At the HISS level, O-site F in amorphous In-Zn mixed oxide ([In]:[Zn] = 5:1) (at an O site originally bonded to Zn at 1.97 Å, Zn at 2.01 Å, In at 2.16 Å, In at 2.18 Å) (remark: a learned potential made the glass; not checked against measurements; one site in one model) shows a (+/-) defect level below the bottom of the conduction band of -0.94 eV.
At the ωB97M-V//ωB97X-D3(BJ) level, the gas-phase dissociation Ni(C2Me2)(CO)2 → Ni(C2Me2)(CO) + CO (C2Me2: 2-butyne) (remark: not checked against measurements) shows a bond dissociation energy at 0 K of 1.51 eV.
At the HSE06 level, the O-site F dopant in amorphous InGaZnO (In/Ga/Zn = 2/1/2) (remark: a learned potential made the glass; not checked against measurements; the sites that gave a value needn't be typical) shows a SD over sites of the energy of incorporation from ½F2 into an existing oxygen vacancy (charge 0 before, +1 after, Fermi level at the conduction band edge) of 0.40 eV.
According to rev-vdW-DF2, an adlayer of CH on Co/Si-terminated CoSi2(110) (1.21 nm² cell) has a Φ at 0.8 adsorbates per nm² of 4.89 eV, a q_Bader per adsorbate (average, 0.8 nm⁻²) of -1.61 e, a Φ at 2.5 adsorbates per nm² of 4.61 eV, a q_Bader per adsorbate (average, 2.5 nm⁻²) of -1.60 e, a Φ at 4.9 adsorbates per nm² of 4.25 eV and a q_Bader per adsorbate (average, 4.9 nm⁻²) of -1.60 e.